DFT results

[r2SCAN on r2SCAN+rVV10 geometries] fluorinated monoclinic HfO2(-111), with 18.3 F per nm², surface F atom (bonded to Hf; 0.5 Å below the adsorbate-free surface's top heavy atom) beside intact adsorbed trisilylamine, coverage 0.76 per nm² (remark: the surface is metastable, as it has a lower form; a bond of the surface opens): Bader charge of F (ground state) = -0.68 e, Bader charge of F (with the core hole, counting its charge) = 0.04 e